First-principles data

* a-InGaZnO4 at a low density of 4.75 g/cm³, H atom (neighbours Zn at 1.65 Å (which has 3 O), In at 2.08 Å (5 O); nearest O at 2.48 and 2.62 Å) at interstitial H (charge 0; as H on metal; nearest metals Zn at 1.6 Å, In at 2.1 Å, Zn at 3.2 Å, In at 3.5 Å and Ga at 3.6 Å): LAK on r²SCAN geometries (remark: a learned potential made the glass; the structure isn't a minimum in HSE06; this form is never the stable one in HSE06) ¹H isotropic hyperfine coupling constant 555 MHz, A_min(¹H) (hyperfine principal value of smallest magnitude) 553 MHz, principal value of A(¹H) with the second-largest magnitude 555 MHz, principal ¹H hyperfine coupling constant of greatest magnitude 557 MHz
* amorphous Al2O3 with 7.2 OH per nm², MoF6 adsorbed on a full inhibitor layer of bis(dimethylamino)dimethylsilane (bound by SiMe2(NMe2)2 + H* → SiC4H12N* + C2H7N; 1.8 per nm²), less one molecule per cell,, 1.11 nm² cell: rev-vdW-DF2//r²SCAN+rVV10 (remark: not checked against measurements; includes a rearrangement of the surface; one patch of a glass that a learned potential made; the slab has a lower form) non-dissociative adsorption energy (negative if bound) -0.85 eV
* the gas-phase reaction [AlCl2(OEt)]2 → 2 AlCl2(OEt): PBE0-D3(BJ) (remark: not checked against measurements) heat of dissociation at 298 K 297.4 kJ/mol, reaction entropy at 298 K and 1 bar 227 J/(mol K)
* face-centered cubic gold, boron hopping between interstitial positions, path: the lowest for long-range travel: PBEsol migration energy ΔEm 0.76 eV
* bare Ru(0001), C atom (in C2H5; bonded to 2 H and C, and to 2 Ru of the surface) of reacted GaEt3 (split into C2H5Ga (on Ru) and 2 × C2H5 (on Ru)), coverage 0.99 per nm²: r²SCAN+rVV10 (remark: other products may be lower) distance from C to its nearest bonded H neighbour 1.10 Å, d_max(C–H) 1.15 Å, r(C-C) 1.52 Å, distance from C to the nearest surface Ru atom 2.18 Å, maximum C–Ru bond distance to the substrate 2.37 Å, height relative to the topmost heavy atom of the surface before adsorption 1.9 Å
* third transition state in the aqueous cleavage of the Zr-O bond of Zr(OH)3-OZr(OH)3 (a cluster model of ZrO2) by HF2⁻ with NH4⁺, 3 further explicit waters, etchant at 1 mol/L, its parts already together, a path on which the metal first binds the new group; at this point: Zr-F forms: ωB97M-V/SMD//B3LYP-D4 Wiberg index of the scissile Zr–O bond to the leaving group 0.50, IAO-derived charge of the zirconium center 1.80 e, net atomic charge of the leaving O from IAO population analysis -0.82 e, bond order (Wiberg) of the nascent Zr–F bond 0.07
* Mg-doped GaAs (F-43m, 8.1×10²⁰ cm⁻³, 3.7% of Ga sites substituted), regularly spaced neutral dopants, constrained to the pristine r2SCAN cell, no SO coupling: HSE06 on r²SCAN geometries (remark: not checked against measurements) VBM energy of the doped crystal relative to the pristine VBM, after alignment at the host cores 0.097 eV, spectral weight PKm(k) of the valence band edge state 97 %, Mg character of the VBM 0.6 %, shift of the conduction band minimum on doping, referenced to the host atomic cores 0.069 eV, unfolded weight at the conduction band edge Ec 94 %, magnesium character of the conduction band edge 0.1 %
* HfMo2 in Fd-3m, No. 227, single-crystalline, (110) top surface, in-plane current with I ⟂ [1-10], specularity parameter p = 0 at all surfaces: r²SCAN + a Boltzmann size-effect model (remark: not checked against measurements; its bulk resistivity comes from a calculation that missed its lab check) thin-film resistivity at 295 K and 5 nm thickness 25.4 μΩ·cm, thin-film resistivity at 295 K and 10 nm thickness 18.8 μΩ·cm, thin-film resistivity at 295 K and 20 nm thickness 15.2 μΩ·cm
* gas-phase reaction ZnMe(SiH3) → ZnMe + SiH3: r²SCAN-D4//PBE0-D3(BJ) BDE at 298 K 273.7 kJ/mol
* PtAg3 in Pm-3m, No. 221, r2SCAN lattice parameters and atomic positions: HSE06 + Boltzmann transport with a constant mean free path (remark: the same calculation in r2SCAN missed its lab check) apparent charge-carrier density from the modulus of the mean Hall constant at 295 K 13.3 ×10²² cm⁻³, Hall mobility per nm of mean free path at 295 K 0.444 cm2/V·s
* the reaction NO* → N* + O* on Si-terminated PtSi(011) (axes b < a < c): harmonic transition-state theory on r²SCAN+rVV10//rev-vdW-DF2 (remark: the same calculation in rev-vdW-DF2 missed its lab check on barriers) log₁₀ of the forward rate constant kf (s⁻¹) at 200 °C 8.0, log₁₀ of the forward rate constant kf (s⁻¹) at 300 °C 9.0, log₁₀ of the forward rate constant kf (s⁻¹) at 400 °C 9.6
* surface reaction CH2CHCH2O* + O* ⟶ CHCHCH2O* + OH* on the Co(0001) slab: harmonic transition-state theory on r²SCAN+rVV10//rev-vdW-DF2 (remark: the same calculation in rev-vdW-DF2 missed its lab check on barriers) base-10 logarithm of the per-site forward rate constant in s⁻¹ at 200 °C and unit coverages 2.5, base-10 logarithm of the per-site forward rate constant in s⁻¹ at 300 °C and unit coverages 4.4, base-10 logarithm of the per-site forward rate constant in s⁻¹ at 400 °C and unit coverages 5.7, log10 of the reverse rate constant in s⁻¹ at 300 °C, per site at unit coverages 7.1
* amorphous InGaZnO_x (In/Ga/Zn molar ratio 3/1/2), In atom (bonded to 5 O; 2.41 Å from the defect) at an O vacancy (charge +2; the missing O was bonded to 1 In, 1 Ga and 2 Zn; nearest metals Ga at 1.9 Å, In at 2.4 Å, Zn at 2.4 Å, Zn at 2.9 Å and Zn at 3.0 Å): r2SCAN (remark: not checked against measurements; a learned potential made the glass; includes a lasting rearrangement of the glass; without the cell's charged background, about 0.2 eV higher per unit of positive charge; with the core hole its sign may differ) initial-state In 1s core-level binding energy shift relative to the In average in the defect-free film 0.15 eV, In 1s binding energy shift without final-state effects, relative to the same atom in the absence of the defect 0.00 eV
* amorphous InGaZnO_x (In/Ga/Zn molar ratio 2/1/2), O vacancy (charge +1; the missing O was bonded to 2 Ga and 1 Zn; nearest metals Ga at 1.6 Å, Zn at 2.2 Å, Ga at 2.7 Å, Zn at 2.9 Å and Ga at 3.4 Å): HSE06 on r²SCAN geometries (remark: not checked against measurements; a learned potential made the glass; this form is never the stable one in HSE06) square root of the second central moment of the full EPR spectrum due to In, Ga and H hyperfine interactions 95.9 mT, standard deviation σ of the entire In, Ga and H hyperfine pattern in ESR after removing the nucleus with the largest contribution 6.1 mT, spin participation ratio (as a fraction of a cell of about 160 atoms) 0.032
* diamond cubic Si in Fd-3m, interstitial Fe, charge +1, spin 3/2, about C3v symmetry, nucleus: Si with 4 Si at 2.35 to 2.39 Å and 1 Fe at 2.78 Å, 2.78 Å from the atom with the most spin, mean of 3 alike: HSE06 (remark: the isotropic part lacks core polarization) ²⁹Si a_iso -4.22 MHz, axial spin-dipolar term b of the ²⁹Si A-tensor (A∥ = a_iso + 2b) 0.73 MHz
* isolated neutral C–In diatomic system, most stable electronic state found, plus sign indicates excess positive charge on the In side: scalar-relativistic r²SCAN dipole moment function μ(R) at R = 0.45 Å -2.81 D, dipole moment function μ(R) at R = 0.5 Å -2.27 D, dipole moment function μ(R) at R = 0.6 Å -1.62 D, dipole moment function μ(R) at R = 0.7 Å -1.34 D, dipole moment function μ(R) at R = 0.8 Å -0.92 D, dipole moment function μ(R) at R = 0.9 Å -0.36 D